SnICl (Pnma)
functional: r2SCAN+rVV10
minimum optical vibrational frequency: 21 cm⁻¹
highest zone-centre vibrational frequency including the LO shift: 248 cm⁻¹

cesium sodium lanthanum bromide Cs2NaLaBr6 (I4/m, #87)
functional: r2SCAN+rVV10
minimum optical vibrational frequency: 20 cm⁻¹
maximum vibrational wavenumber: 212 cm⁻¹

Be(N3)Cl (P21/m, #11)
functional: r2SCAN+rVV10
minimum optical vibrational frequency: 65 cm⁻¹
highest zone-centre vibrational frequency including the LO shift: 2451 cm⁻¹
total bandwidth of hyperbolic dispersion: 416 cm⁻¹
lowest polar transverse optical phonon frequency ω_TO: 226 cm⁻¹

TaOF3 (Imm2, #44)
functional: r2SCAN+rVV10
minimum optical vibrational frequency: -37 cm⁻¹
highest zone-centre vibrational frequency including the LO shift: 960 cm⁻¹